First-principles data

Crystal  Space group  System  Functional  Remark  CBM depth below vacuum [eV]
GeSSe  Pmm2, no. 25  freestanding sheet, 2 monolayers  r²SCAN+D3(BJ)  doubtful  4.01
BiAgSrSe3  P21/m, no. 11  (010) surface plane, 8.4 Å thick film  PBEsol  -  3.84
Bi2SrBaLi2  P-3m1, no. 164  (11-20) surface plane, 4.9 Å thick film  HSE12s  -  2.38
SnInTe  -  freestanding sheet  LDA  -  4.83
HfSnGe2O8  Cmmm  (010) surface, 9.9 Å film  HSE06  -  4.95
SrS2  C2/c, no. 15  (010) surface plane, 11.2 Å thick film  r²SCAN+rVV10  -  2.89
PbLi2F6  P-31m, no. 162  (11-20) surface plane, 5.0 Å thick film  PBEsol  -  5.93
HgAg2SiSeTe3  Cm, no. 8  (010) surface plane, 4.4 Å thick film  PBEsol  -  3.78